Simulation summary

surface reaction Si2Cl6(ads) → 2 SiCl3(ads) on Si-terminated tetragonal MoSi2(112) with 6.5 Cl per nm² coadsorbed, simulation cell of 1.24 nm² in the surface plane by harmonic transition-state theory on RPBE//rev-vdW-DF2 (remark: the surface itself rearranges; the layer rearranges into a higher form than its reference, and a lower one may exist; may include a further rebuilding of the surface; a lower path, on which other bonds change too, may exist; may be too fast, as any rise to the separated fragments isn't counted; the reactant is unbound in this method, so this means little) => log10 of the forward rate constant in s⁻¹ at 200 °C -47.7, log10 of the forward rate constant in s⁻¹ at 300 °C -37.5, log10 of the forward rate constant in s⁻¹ at 400 °C -30.3
amorphous InGaZnO4 (cooled at 3 K/ps), O atom (of a hydroxyl; neighbours Zn at 2.02 Å (which has 4 O), In at 2.15 Å (6 O), In at 2.46 Å (6 O); H at 0.969 Å; 0.97 Å from the defect) at interstitial H (charge +1; as a hydroxyl; nearest metals Zn at 2.4 Å, In at 2.6 Å, In at 2.7 Å, In at 2.8 Å and In at 2.8 Å), 1 eV broadening, energy scale calibrated to ZnO's measured peak by r2SCAN with half a core hole (remark: not checked against measurements; a learned potential made the glass) => O K-edge absorption intensity at the top of peak 1 of 2 (as a cross section) 1.02 Mb, σ_abs at O K-edge peak 2 of 2 0.94 Mb